Calculated properties

a mean-field microkinetic model on r2SCAN+rVV10//rev-vdW-DF2 (worse than guessing on published processes) predicts that thermal ALD of Mo on Mo(111) from MoCp(CO)2(NO), then O2 (doses: 10 Pa for 2 s then 100 Pa for 10 s, with 5 s purges) (remark: this model missed its lab check; the growth of metal is probably false, as such processes give oxides; the precursor already loosens a ligand as it lands; the model has no sink for the precursor's carbon, so any that stays limits growth; saturation is unsure, as dense layers rebuild the surface; self-limited growth, with solid MoO2 favoured) has a net GPC (Mo, 300 °C) of 3.8 atoms/nm².
a mean-field microkinetic model on r2SCAN+rVV10//rev-vdW-DF2 (worse than guessing on published processes) gives thermal ALD of MoSi2 on Si-terminated hexagonal MoSi2(10-11) from Mo((CH3)3CN)2(N(CH3)2)2, then SiH4 (doses: 10 Pa for 2 s then 100 Pa for 10 s, with 5 s purges) (remark: this model missed its lab check; growth from the precursor alone may be false; the model has no sink for the precursor's carbon, so any that stays limits growth; saturation is unsure, as dense layers rebuild the surface; no growth of MoSi2, with solid Si3N4 favoured; that may be false, as this functional puts deposition too far uphill) a net GPC (Mo, 100 °C) of 0.034 atoms/nm² and a net GPC (Si, 100 °C) of 0.00 atoms/nm².
a mean-field microkinetic model on RPBE//rev-vdW-DF2 (worse than guessing on published processes) gives the Mo5Si3 film grown by thermal ALD from sequential MoO2Br2 and SiH4 exposures, in that order, on Si-terminated Mo5Si3(110) (doses: 10 Pa for 2 s then 100 Pa for 10 s, with 5 s purges) (remark: this model missed its lab check; some by-products' volatility is assumed; saturation is unsure, as dense layers rebuild the surface; no growth of Mo5Si3, with solid SiO2 favoured; that may be false, as this functional puts deposition too far uphill) a net GPC (Mo, 100 °C) of 0.00 atoms/nm², a net GPC (Si, 100 °C) of 0.0092 atoms/nm², a net GPC (Mo, 200 °C) of 0.00 atoms/nm², a net GPC (Si, 200 °C) of 0.00 atoms/nm², a net GPC (Mo, 300 °C) of 0.00 atoms/nm² and a net GPC (Si, 300 °C) of 0.00 atoms/nm².